DFT results

PBEsol on HSE06 geometries run on GaN, phosphorus atom occupying a nitrogen lattice site neighboring fluorine at an interstitial site, charge 0, spin 1/2, about Cs symmetry, nucleus: Ga with 3 N at 1.91 to 1.93 Å and 1 P at 2.27 Å, 2.27 Å from the atom with the most spin (remark: this charge is never the stable one; the isotropic part lacks core polarization) finished: isotropic ⁶⁹Ga hyperfine coupling a = 133 MHz, axial ⁶⁹Ga hyperfine coupling b (A∥ = a + 2b) = 50.2 MHz